CsTiO6Cl [P312] (+2.4% biaxial strain in the (0001) plane, other dimensions held) was studied in r2SCAN-L, where its strain energy E$_s$ equals 11.41 meV per atom and its avg. in-plane stress (+ = tension) equals 5.227 GPa.

L12 FePt$_3$ (-1.6% (001) biaxial strain) was studied in MEAM (force field) (remark: not the ground state; without LO-TO splitting), where its ω$_{max}$(Γ) equals 222 cm-1.